First-principles data

[HSEsol] CaYCuAl (F-43m): bulk modulus = 55 GPa
[MACE-MPA-0 (machine-learned potential)] ScCuSe2 (P-421m): bulk modulus = 63 GPa
[PBEsol] TaFeIrAl (F-43m): bulk modulus = 244 GPa
[MACE-MPA-0 (machine-learned potential)] La2Rh3Pt (R-3m): bulk modulus = 134 GPa
[PET-OMAD-S (machine-learned potential)] MgZn3Se3Te (P3m1): bulk modulus = 54 GPa
[SevenNet-l3i5 (machine-learned potential)] SrB2HfO6 (R-3c): bulk modulus = 101 GPa
[rVV10] TiReSSe3 (P3m1): bulk modulus = 48 GPa
[PBEsol] BaMgCu2P2 (P-3m1): bulk modulus = 80 GPa
[MACE-MPA-0 (machine-learned potential)] Li2V2SeS5 (P1): bulk modulus = 13 GPa
[PBEsol] MgCd3HgSe5 (R3m): bulk modulus = 51 GPa
[PBEsol] Cd6S3Se2Te (R3m): bulk modulus = 53 GPa
[PET-OMat-S (machine-learned potential)] Ta3VW2C3 (P3m1): bulk modulus = 252 GPa
[PBEsol] Hf2FeCu (Fm-3m): bulk modulus = 160 GPa
[PBEsol] Hg2Mg4SeTe5 (P3m1): bulk modulus = 39 GPa
[PBEsol] Ba2Sr2Pd (P4/mmm): bulk modulus = 19 GPa
[HSE12s] TiPdCoGa (F-43m) (remark: doubtful: the cell is unstable against strain in DFT): bulk modulus = 160 GPa
[PET-MAD-S 1.6 (machine-learned potential)] Zr6PtIn (Pm-3): bulk modulus = 99 GPa
[PBEsol] CaMgAu2Sn (I-4m2): bulk modulus = 71 GPa
[PBEsol] K2Na2Cu4TeSe3 (Cm): bulk modulus = 39 GPa
[PET-OMAD-S (machine-learned potential)] Ge5Si7 (P3m1): bulk modulus = 78 GPa
[PET-MAD-S 1.6+D3(BJ) (machine-learned potential)] K2YScTe4 (P2/m): bulk modulus = 33 GPa
[vdW-DF3-opt2] Li2BaCaAs2 (P-3m1): bulk modulus = 43 GPa
[PBEsol] CsInI2 (C2/c): bulk modulus = 8 GPa
[PBEsol] BeCd4Se3Te2 (Imm2): bulk modulus = 51 GPa